Q: What does r²SCAN give for the Al-Sc compound Al₃Sc (space group Pm3̄m) (L1_2 structure, uniaxial strain normal to (110), lateral lattice fixed)?
A: The longitudinal modulus (at small strain) is 209 GPa.